First-principles data

compound; symmetry; functional; remark; bulk over shear modulus; longitudinal sound speed [km/s]; transverse sound speed [km/s]; mean sound speed [km/s]; Debye temperature [K]; minimum lattice thermal conductivity [W/(m K)]
V3Ni2Rh3; Pmmm; r²SCAN; metallic, and in good metals electrons carry most of the heat; 2.06; 6.40; 3.47; 3.88; 496; 1.4
Mg4Pd3Cu; R-3m; r²SCAN; metallic, and in good metals electrons carry most of the heat; 3.02; 4.66; 2.23; 2.51; 299; 0.81
CaY4S6; Cmcm; r²SCAN; metallic, and in good metals electrons carry most of the heat; 1.93; 5.68; 3.14; 3.50; 368; 0.83
ScHf2TaC4; P2/m; r²SCAN; metallic, and in good metals electrons carry most of the heat; 1.29; 6.81; 4.21; 4.64; 602; 1.6
MnVO4; Imma; r2SCAN+U; -; 1.80; 7.10; 4.02; 4.47; 606; 1.8
Ga8BiAs7; F-43m; r²SCAN; -; 1.54; 4.70; 2.77; 3.07; 318; 0.69
ThCN; C2/m; r²SCAN; -; 2.89; 4.30; 2.09; 2.35; 272; 0.71
Ca2YGa6; P6/mmm; r²SCAN; metallic, and in good metals electrons carry most of the heat; 1.27; 5.05; 3.13; 3.45; 366; 0.80
AgBiOTe; P4/nmm; r²SCAN; -; 2.50; 3.49; 1.79; 2.00; 215; 0.51
Cr2FeNi9; P4/mmm; r²SCAN; metallic, and in good metals electrons carry most of the heat; 1.86; 6.23; 3.49; 3.88; 520; 1.5
MgAl6O10; Cm; r²SCAN; -; 1.84; 9.92; 5.57; 6.19; 876; 2.6
C12H14CuN4O5; C2; r2SCAN+rVV10; -; 3.33; 4.84; 2.24; 2.53; 360; 1.2
C8H24Ge4MnN2S10; I-4; r2SCAN+rVV10; -; 1.97; 3.75; 2.06; 2.30; 293; 0.80
Nd2(C2O4)(HPO3)2·4H2O; P-1; r²SCAN; -; 2.00; 4.69; 2.57; 2.87; 382; 1.1
chalcopyrite ZnGeN2; -; r²SCAN; -; 1.82; 7.30; 4.11; 4.58; 607; 1.7
HfNbCr4; F-43m; r²SCAN; metallic, and in good metals electrons carry most of the heat; 2.76; 5.94; 2.94; 3.30; 406; 1.1
Ta2MnRu3; P4/mmm; r²SCAN; metallic, and in good metals electrons carry most of the heat; 2.03; 5.21; 2.84; 3.17; 380; 0.98
Ca2Au3Al4Si2; Cmmm; r²SCAN; metallic, and in good metals electrons carry most of the heat; 2.28; 4.78; 2.51; 2.81; 311; 0.75
Ca3SiP4; Pnma; r²SCAN; -; 1.72; 6.10; 3.49; 3.88; 413; 0.93
TaNb14In; P4/mmm; r²SCAN; metallic, and in good metals electrons carry most of the heat; 4.34; 4.95; 2.08; 2.35; 266; 0.73
ordered Mg0.5Cd0.5Se0.5S0.5; R3m; r2SCAN+rVV10; -; 3.30; 4.40; 2.04; 2.30; 233; 0.55
V3ZnC; Cmcm; r²SCAN; metallic, and in good metals electrons carry most of the heat; 1.96; 6.88; 3.79; 4.23; 551; 1.5
CaAl9ZrO15(BO3); P6_3/m; r²SCAN; -; 1.68; 9.89; 5.70; 6.33; 897; 2.7
GdPdHg; P-62m; r²SCAN; metallic, and in good metals electrons carry most of the heat; 3.51; 3.31; 1.50; 1.70; 181; 0.45